compound; case; method; remark; net spin moment at charge -1 [μ_B]
m-HfO2; Al–Sr defect pair (Al_Hf–Sr_Hf); hybrid DFT (HSE06); the host may rearrange around Al_Hf–Sr_Hf(-1); 0